Simulation summary

HfTiC(11-20) surface in R3m, 4.7 Å film by LDA -> density of states within about 0.2 eV of the Fermi level 1.098 states/eV per atom
Li6VPO8 in Pm by PBE+U (remark: doubtful) -> hole mass (harmonic mean over directions) 3.123 m_e